According to r²SCAN, Ag1 Lu1 Na2 O3 (space group #123) has a computed band-gap energy of 1.9 eV. At the PBEsol level, O3 Tl1 W1 (space group #221) shows a computed band-gap energy of 0.0 eV. At the HSE06 level, Bi1 Br3 Ca3 (space group #221) shows a computed band-gap energy of 2.4 eV. At the PBE0 level, silver niobate (AgNbO3) (space group #148) shows a computed band-gap energy of 4.7 eV. Experiment gives AgNbO3 (phase not stated) a band gap of 2.9 eV. At the HSE06 level, I2 Mg1 Sb2 (space group #166) shows a computed band-gap energy of 1.8 eV. At the r²SCAN level, NaLi2CaF5 (space group Pmm2) shows a computed band-gap energy of 7.1 eV. At the HSE06 level, Ba1 Br1 I3 (space group #8) shows a computed band-gap energy of 2.6 eV. According to HSE06, F9 Pb3 Rb2 Tl1 (space group #158) has a computed band-gap energy of 5.0 eV. According to GW (G₀W₀@r2SCAN), zircon-type scandium arsenate has a computed band-gap energy of 6.8 eV. At the r²SCAN level, Cu1 K3 O1 (space group #221) shows a computed band-gap energy of 0.8 eV. According to HSE06, Bi1 Ir1 Zr1 (space group #216) has a computed band-gap energy of 0.9 eV. According to HSE06, Be1 H3 Na1 (space group #12) has a computed band-gap energy of 5.5 eV. According to HSE06, Na1 S4 Sc1 Zn2 (space group #164) has a computed band-gap energy of 2.7 eV. At the r²SCAN level, H1 In1 Pb1 Sr1 (space group #156) shows a computed band-gap energy of 0.2 eV. According to HSE06, Mg1 Mo1 N4 Sr2 (space group #82) has a computed band-gap energy of 3.4 eV. At the PBEsol level, C3 Sc1 Ta2 (space group #164) shows a computed band-gap energy of 0.0 eV.